According to LDA, cubic Ca2MgMoO6 (Fm-3m) (remark: doubtful) has a conduction-band effective mass of 0.95 m₀.